DFT results

tetragonal LaPtPb2Si (space group I4mm, #107)
functional: DFT (r2SCAN)
E_f: -0.54 eV per atom

monoclinic Cu2ZnSi2 (space group C2/m, #12)
functional: r2SCAN-L
density of states N(E) averaged over approximately E_F ± 0.2 eV: 0.297 states/eV per atom

tetragonal Ir2AgZn5 (space group I4/mmm, #139), +1% strain applied along the [100] axis
functional: AM05
density of states N(E) averaged over approximately E_F ± 0.2 eV: 0.423 states/eV per atom

trigonal Hg2PbS3 (space group P-3m1, #164)
functional: MACE-MPA-0 (machine-learned potential)
softest optical mode frequency at q = 0 (negative if unstable): -112.2 cm-1